[GGA-PBEsol] tetragonal Fe2As (iron arsenide) [P4/nmm, no. 129], platinum replacing iron (Pt_Fe) (12-fold site), 1 in every 16 substituted: ΔE_sub = 0.56 eV
[GGA-PBE] triclinic SiO2 [P1, no. 1], arsenic replacing oxygen (As_O) (site 3 of 8), 1 in every 16 substituted: ΔE_sub = 6.21 eV
[SevenNet-l3i5 (machine-learned potential)] trigonal W4S7Te [P3m1, no. 156], bromine replacing sulfur (Br_S) (site 2 of 7), 1 in every 21 substituted (remark: doubtful: it includes the strain energy of another functional's geometry): ΔE_sub = 0.87 eV
[GGA-PBE] chalcopyrite ZnGeAs2, selenium replacing arsenic (Se_As), (001)-oriented, in-plane biaxial strain of +3%, 1 of 16 sites doped (remark: doubtful: it includes the strain energy of another functional's geometry): ΔE_sub = 0.08 eV
[DFT-LDA] hexagonal WMo3N4 (tungsten molybdenum nitride) [P-6m2, no. 187], chlorine replacing nitrogen (Cl_N) (next to 6 Mo), 1 in every 16 substituted: ΔE_sub = 4.70 eV
[GGA-PBEsol] orthorhombic Cs2PbO3 (cesium lead oxide) [Cmc21, no. 36], tin replacing lead (Sn_Pb), 1 in every 6 substituted: ΔE_sub = -2.25 eV
[GGA-PBEsol] hexagonal SrIn2As2 (strontium indium arsenide) [P63/mmc, no. 194], phosphorus replacing arsenic (P_As), 1 in every 12 substituted (remark: doubtful): ΔE_sub = 0.02 eV
[PET-OMAD-S (machine-learned potential)] Mg4SnSiO8 [F-43m], Cd substituting for Mg, 1 in 8: ΔE_sub = 4.05 eV
[GGA-PBE] rock-salt TaC [Fm-3m], Cl substituting for C, 1 in 16 (remark: doubtful): ΔE_sub = 2.98 eV
[GGA-PBE] orthorhombic WMo2Si6 (tungsten molybdenum silicide) [C222, no. 21], phosphorus replacing silicon (P_Si) (next to 4 Mo, 5 Si and 1 W), 1 in every 24 substituted (remark: doubtful: it includes the strain energy of another functional's geometry): ΔE_sub = 1.05 eV
[GGA-PBEsol] TiP-type HfP, selenium replacing phosphorus (Se_P) (site 2 of 2), 1 in every 16 substituted: ΔE_sub = 0.96 eV
[SevenNet-0 (machine-learned potential)] cubic PdTe2 (palladium telluride) [Pa-3, no. 205], chlorine replacing tellurium (Cl_Te), 1 in every 16 substituted (remark: doubtful: it includes the strain energy of another functional's geometry): ΔE_sub = -0.18 eV